Calculations on intermetallic WMn₃Zn₄ in #123 with PET-OMat-S (machine-learned potential) yield a ΔHf of 0.2 eV per atom. Calculations on sodium silver selenide (NaAgSe) in #129 with WC yield a ΔHf of -0.6 eV per atom. Calculations on zirconium tungsten molybdenum nitride (ZrWMo₂N₄) in #10 (under 1.5 GPa pressure) with AM05 yield a volume per atom of 10 Å^3/atom. With PBE, we obtain for intermetallic NiPd in #164 a density of electronic states g(E) within roughly 0.2 eV on either side of the Fermi level of 1.922 states/eV per atom, an average Fermi velocity of 2.073 10⁵ m/s, a spin polarization near the Fermi level of -74.39 % and a maximum local spin moment of 0.829 μB. Calculations on Rb₄Cl₃Br in #47 with PBE yield a calculated lowest direct bandgap of 4.346 eV. Calculations on gallium antimonide (GaSb) with PBEsol+D3 yield a volume per atom of 28 Å^3/atom. With GW (G0W0@PBE), we obtain for 2H-PbI2 in P-3m1 (-2.4% biaxial strain in the (0001) plane) a calculated lowest direct bandgap of 3.045 eV. Experimentally, unstrained PbI2 (hexagonal, P-3m1) has a band gap of 2.3 eV (300 K, direct). Calculations on spinel CdY₂S₄ in #227 with vdW-DF-cx yield a hole effective mass mh* harmonically averaged over directions of 0.505 m_0. With PET-OMAD-S (machine-learned potential), we obtain for inverse spinel Ga₂MgO₄ in #74 (+2.25% uniaxial deformation along [001]) a volume per atom of 10 Å^3/atom. Calculations on scandium aluminum nitride (Sc₂AlN₃) in #164 with TPSS yield a calculated energy band gap of 0.4 eV. With PET-MAD-S 1.6+D3(BJ) (machine-learned potential), we obtain for Zn₄MgSSe₄ in #44 a softest optical mode frequency at q = 0 (negative if unstable) of 50.81 1/cm. With SCAN, we obtain for MnFeNi6 in P4/mmm (+1% biaxial strain in the (001) plane, other dimensions held) a density of electronic states g(E) within roughly 0.2 eV on either side of the Fermi level of 0.435 states/eV per atom, a spin polarization near the Fermi level of -32.90 % and a maximum local spin moment of 3.651 μB. Calculations on Ge₂Sc₂S₂Te₃ in #8 with r²SCAN yield a shortest Sc nearest-neighbour distance of 2.516 Å and a longest Sc bond length in the first coordination shell of 3.009 Å. Calculations on lanthanum gallium aluminum oxide (La₂GaAlO₆) in #123 with PET-OMat-S (machine-learned potential) yield an elastic stiffness coefficient c44 of 119.0 GPa. With PBE, we obtain for RuCo2NiSi8 in R3m (-1% biaxial strain in the (10-10) plane) a calculated energy band gap of 0.0 eV. Calculations on intermetallic RuNi in #166 with PBEsol yield a density of electronic states g(E) within roughly 0.2 eV on either side of the Fermi level of 1.299 states/eV per atom and an average Fermi velocity of 3.725 10⁵ m/s.